First-principles data

crystal, symmetry, method, result
InVF4, C2/c, r2SCAN+U, net spin moment 0.00 μ_B/atom
TlNbV2O8, Pnma, r2SCAN meta-GGA, electron effective mass m* 2.50 mₑ
C10H9O3N2Cl·H2O, P1, r2SCAN+rVV10, "a-axis hole mass m_h,a 1.6 mₑ; valence-band hole effective mass at an angle of 7° to c 8.6 mₑ"
SrAg, Pnma, r2SCAN meta-GGA, real part of the dielectric function at 633 nm -8.6; imaginary part of the dielectric constant at a wavelength of 633 nm 9.0
Sc11Pt4Au9, Cmmm, r2SCAN meta-GGA, mean net atomic charge of Sc from Bader analysis 1.66 e; mean net atomic charge of Pt from Bader analysis -1.52 e; mean net atomic charge of Au from Bader analysis -1.35 e
Ti2Ni2RhPtAl2, P-4m2, r2SCAN meta-GGA, titanium 3d occupation number per atom 2.8; occupied Ti 3d band center relative to the Fermi level -2.74 eV; nickel 3d occupation number per atom 8.8; occupied Ni 3d band center relative to the Fermi level -2.38 eV; rhodium 4d occupation number per atom 8.4; occupied Rh 4d band center relative to the Fermi level -3.52 eV
Sr4Sn2Se9, Pbam, r2SCAN+rVV10, "hole effective mass along [001] 1.1 mₑ; m_h* along b 12 mₑ; a-axis hole mass m_h,a 14 mₑ"
Hf6CoAs2, P-62m, r2SCAN meta-GGA, CIELAB lightness 77; a* value 3; CIELAB b* 2; colour coordinate C* (CIELAB) 4
C17H9ClO3, P-1, r2SCAN+rVV10, atomic volume 10.7 Å3/atom
Cu2TiGa, F-43m, r2SCAN meta-GGA, N(E_F) 0.51 per eV per atom
Ba2ScCl7, P2_1/c, r2SCAN + SOC, spin splitting ΔE_VB 0.00 meV; coefficient α of the SOC-induced valence-band spin splitting 0.00 eV Å; spin-splitting energy ΔE (CB) 0.00 meV; conduction-band spin-splitting coefficient α 0.00 eV Å
KLiTiO3, Cmcm, r2SCAN meta-GGA, potassium 3p occupation number per atom 6.0; band center ε_3p − E_VBM of occupied K states -11.64 eV; titanium 3d occupation number per atom 2.1; band center ε_3d − E_VBM of occupied Ti states -2.41 eV; oxygen 2p occupation number per atom 5.0; band center ε_2p − E_VBM of occupied O states -1.64 eV
CaLaMg2In2, P-3m1, r2SCAN meta-GGA, atomic volume 27.9 Å3/atom
Ba2CoAuN, P4/mmm, r2SCAN meta-GGA, logarithmic derivative of the magnetic moment with respect to volume 1.08; bulk modulus 58.6 GPa
Np(BF4)3, P63/m, r2SCAN shifted to the HSE06 gap, long-wavelength refractive index 1.39; ε_inf 1.95; RI at 589 nm 1.40; double refraction at long wavelengths 0.003; birefringence (λ = 589 nm) 0.003; V_d 99
Sr4BiSbBr2, P2/m, r2SCAN shifted to the HSE06 gap + SOC, calculated onset–gap separation (E_onset − E_gap) 0.18 eV; direct-transition absorption onset at α = 10 × 10⁴ cm⁻¹ 1.91 eV; optical absorption coefficient for vertical transitions at a wavelength of 589 nm 13 per μm; photovoltaic efficiency limit of a 0.5 μm film from direct optical transitions 25.8 %
LiAcSi, P6_3/mmc, r2SCAN meta-GGA, mean net atomic charge of Li from Bader analysis 0.84 e; mean net atomic charge of Ac from Bader analysis 1.59 e; mean net atomic charge of Si from Bader analysis -2.42 e
Pb3Zn3WO6(PO4)2, P321, HSE06 hybrid DFT, calculated electronic band gap 4.54 eV
Zr4Rh, Cc, r2SCAN meta-GGA, maximum ρλ over the transport axes 26.4 ×10⁻¹⁶ Ω m²
LuPtSi, Pnma, r2SCAN meta-GGA, elastic constant C11 222 GPa; elastic constant C12 81.2 GPa; elastic constant C13 94.8 GPa; elastic constant C22 270 GPa; elastic constant C23 145 GPa; elastic constant C33 253 GPa
Ca2MgSn, P4/mmm, r2SCAN meta-GGA, tin 5s occupation number per atom 1.8; occupied Sn 5s band center relative to the Fermi level -7.04 eV; tin 5p occupation number per atom 4.2; occupied Sn 5p band center relative to the Fermi level -1.69 eV
Ag4Au8Sb, Pmm2, r2SCAN meta-GGA, bare plasma frequency ω_pl 6.08 eV; root-mean-square Fermi velocity 9.61 ×10⁵ m/s; electrical resistivity times electron MFP 13.6 ×10⁻¹⁶ Ω m²; lowest Drude plasma frequency 4.64 eV; Drude plasma energy (maximum over directions) 7.23 eV; ρλ along the most favorable axis 9.38 ×10⁻¹⁶ Ω m²
Ce7Ni3, P6_3mc, r2SCAN meta-GGA, Ni-site V_zz 6.30 ×10²¹ V/m²; EFG asymmetry (Ni) 0.75; Ni NQCC (absolute value) 24.7 MHz; highest Ni NQR frequency 13.4 MHz
dimagnesium plumbide (Mg2Pb), Pnma, r2SCAN meta-GGA, real part of the dielectric function at 633 nm 11; imaginary part of the dielectric constant at a wavelength of 633 nm 44